DFT results

Calculations on triclinic Si₂I₂Br₃ [P-1] with HSE yield a theoretical band gap Eg of 3.31 eV. With GGA-PBE, we obtain for GdLuO3 [Pnma] a volume per atom of 14.1 Å^3/atom. Calculations on tetragonal Mn₄As₃ [I-4m2] with r²SCAN yield a volumetric mass density of 5.94 g/cm³, a formation energy with respect to competing phases of 52 meV/atom, an E_coh per atom of 3.46 eV per atom and a D(EF) of 0.33 per eV per atom. Calculations on trigonal LiCuO₂ [P3m1] with r²SCAN yield a volumetric mass density of 4.95 g/cm³ and an E_coh per atom of 4.04 eV per atom. Calculations on cubic TmCuSn [F-43m] with GGA-PBE yield a volume per atom of 22.0 Å^3/atom. With HSE, we obtain for NiMnF6 [Fm-3m] a ΔHf of -2.44 eV per atom. Calculations on hexagonal Mo₂Tc₃N₃ [P-6m2] with r²SCAN yield a ΔHf of -0.32 eV per atom. With r²SCAN, we obtain for triclinic ordered Cs₀.₅Li₀.₅AsO₃ [P1] a volumetric mass density of 3.89 g/cm³, a formation energy with respect to competing phases of 40 meV/atom and an E_coh per atom of 4.16 eV per atom.